First-principles data

Calculations on Bi2PoS2 in P21/c, no. 14 with r2SCAN+rVV10 yield a total magnetic moment per atom of 0.00 Bohr magnetons per atom.
With r2SCAN+rVV10, we obtain for KGdSnTe4 in P21, no. 4 (remark: the magnetic order is undecided) a total magnetic moment per atom of 0.00 Bohr magnetons per atom.
With DFT (PBE), we obtain for Ta5Si3B in P63/mcm, no. 193 a total magnetic moment per atom of 0.00 Bohr magnetons per atom.
Calculations on Li4MgSe3 in Imm2, no. 44 with hybrid DFT (HSE06) yield a total magnetic moment per atom of 0.00 Bohr magnetons per atom.
Calculations on Mn2HgSb2 in I4/mmm, no. 139 with DFT (r2SCAN) yield a total magnetic moment per atom of 0.00 Bohr magnetons per atom.
With r2SCAN+rVV10, we obtain for Zn2SnS4 in Imma, no. 74 a total magnetic moment per atom of 0.00 Bohr magnetons per atom.
With r2SCAN+U, we obtain for FrFeF3 in C2, no. 5 a total magnetic moment per atom of 0.00 Bohr magnetons per atom.
With DFT (r2SCAN), we obtain for LiCuTe in P4/nmm a total magnetic moment per atom of 0.00 Bohr magnetons per atom.